According to r2SCAN+rVV10, triclinic Al3Y3La3LiSe14 (space group P1, triclinic) has a formation energy of -1.84 eV per atom.